formula & space group & case & method & remark & CBM depth below vacuum [eV] & lab value \\
\hline
HfTi$_2$SiO$_8$ & Imm2 & (010) surface plane, d$_{slab}$ = 9.7 Å & HSE06 hybrid DFT & - & 5.09 & - \\
zinc telluride & R$\bar{3}$m & free-standing 2D crystal, 3-layer-thick film & rVV10 & - & 4.57 & ZnTe (F-43m): electron affinity 3.5 eV (approximate value) \\
calcium nitride chloride & P6$_3$/mmc & (11$\bar{2}$0) surface plane, d$_{slab}$ = 5.4 Å & DFT (PBEsol) & - & 2.12 & - \\
Cd5S3Se2 & Imm2 & (010) surface, 10.5 Å film & HISS & - & 4.02 & - \\
Sn2SSe3 & P2/m & sheet, 1 layer & vdW-DF-C09 & doubtful & 5.43 & - \\
SrCaTe$_4$ & P4/nbm & (100) surface plane, d$_{slab}$ = 3.4 Å & r2SCAN meta-GGA & - & 3.81 & - \\
cadmium bromide & R$\bar{3}$m & free-standing 2D crystal, 2-layer-thick film & HSE12s & - & 3.76 & - \\
Cd$_4$HgS$_4$Se & R3m & (11$\bar{2}$0) surface plane, d$_{slab}$ = 4.2 Å & HSE06 hybrid DFT & - & 3.63 & - \\
KZnP & - & (11-20) film, about 8 Å thick, with Rb for the outermost K & DFT-LDA & - & 2.42 & - \\
TaTi$_2$O$_6$ & P$\bar{3}$1m & (11$\bar{2}$0) surface plane, d$_{slab}$ = 5.0 Å & HSE12s & doubtful: this k-mesh is coarse for a metal & 4.00 & - \\
NH$_4$At & P$\bar{4}$3m & (110) surface plane, d$_{slab}$ = 9.2 Å & r2SCAN meta-GGA & - & 2.21 & - \\
Ba$_2$CdAsBi & Cmc2$_1$ & (110) surface plane, d$_{slab}$ = 4.6 Å & DFT-LDA & - & 1.70 & - \\
Cd$_3$SSe$_2$ & P6$_3$mc & (10$\bar{1}$0) surface plane, d$_{slab}$ = 11.0 Å & HSEsol & - & 4.31 & - \\
CdGeTeO$_6$ & P312 & (11$\bar{2}$0) surface plane, d$_{slab}$ = 7.6 Å & HSE06 hybrid DFT & - & 5.76 & - \\
VMoF$_6$ & R$\bar{3}$ & (10$\bar{1}$0) surface plane, d$_{slab}$ = 4.5 Å & LDA+U & - & 5.52 & - \\
CaSnO3 & R-3 & (10-11) surface, 4.5 Å film & DFT-LDA & - & 2.47 & - \\
CsRbTlSb & Imm2 & (100) surface plane, d$_{slab}$ = 9.2 Å & DFT (PBEsol) & - & 1.78 & - \\
Cd$_2$In$_2$O$_5$ & R3m & (11$\bar{2}$0) surface plane, d$_{slab}$ = 3.5 Å & r2SCAN+D3(BJ) & - & 4.62 & - \\
Pb$_2$Bi$_2$S$_5$ & P$\bar{3}$m1 & free-standing 2D crystal, layer number N = 1 & HSE06 hybrid DFT & - & 5.13 & - \\
YSiTe$_3$ & - & neutral Si on the Te site in a sheet, supercell of 40 atoms & r2SCAN meta-GGA & - & 4.81 & - \\
scheelite-type ScVO4 & I41/a & (001) surface, 5.3 Å film & HISS & - & 4.21 & - \\
KCd$_2$Zn$_2$As$_3$ & R$\bar{3}$m & (11$\bar{2}$0) surface plane, d$_{slab}$ = 6.3 Å & HSE06 hybrid DFT & - & 3.53 & - \\
AgTl$_3$Te$_2$ & P2$_1$/c & (100) surface plane, d$_{slab}$ = 9.9 Å & r2SCAN meta-GGA & - & 3.59 & - \\
Al$_2$PAs & Pmn2$_1$ & (100) surface plane, d$_{slab}$ = 5.9 Å & PBEsol+D3(BJ) & - & 4.37 & - \\
Pb$_2$SnSTe$_2$ & P$\bar{3}$m1 & (11$\bar{2}$0) surface plane, d$_{slab}$ = 8.8 Å & DFT-LDA & - & 3.98 & - \\
TiSn$_3$S$_3$Se$_5$ & Pm & free-standing 2D crystal, layer number N = 1 & rVV10 & doubtful & 6.04 & - \\
CdInPSe & R3m & (11$\bar{2}$0) surface plane, d$_{slab}$ = 4.2 Å & EV93 & - & 3.20 & - \\
NiGaO$_3$ & - & slab cut parallel to the (001) plane, ~9 Å thick ({0001} of the parent hexagonal lattice), outermost Ga replaced by Sc & SCAN+rVV10 & - & 6.34 & - \\
Pt$_3$SeS$_5$ & Cm & free-standing 2D crystal, 2-layer-thick film & rVV10 & doubtful & 4.75 & - \\
Hf3ZrSeTe7 & - & sheet & HSE06 hybrid DFT & - & 4.72 & - \\
Na2BaSiSe4 & I-42m & (100) surface, 11.1 Å film & DFT (PBEsol) & - & 3.46 & - \\
CsYbS$_2$ & R$\bar{3}$m & (11$\bar{2}$0) surface plane, d$_{slab}$ = 4.0 Å & HSE12s & 4f levels left out & 1.80 & - \\